Simulation summary

rev-vdW-DF2 gives cubic scandium gallium silicide Sc3GaSi (Pm-3m) a longitudinal speed of sound in a polycrystal of 5.893 km/s, a transverse speed of sound in a polycrystal of 3.475 km/s and an elastic Debye temperature of 396.6 K.

PBE predicts that orthorhombic InGaAsSb (Pmm2) has a lattice constant a of 4.359 Å, a lattice constant b of 4.391 Å, a lattice constant c of 6.214 Å, a density of 5.322 g/cm³, a mean distance to the nearest neighbour of 2.625 Å and a shortest distance from Ga to its first shell of neighbours of 2.571 Å.

HSE06@PBE gives a sheet of MoWTe4 (-0.75% biaxial strain in its plane) a calculated smallest direct gap of 1.771 eV.

PBEsol predicts that trigonal ordered ZnS0.5Te0.5 (P3m1) has a volume of 23.4 Å³ per atom.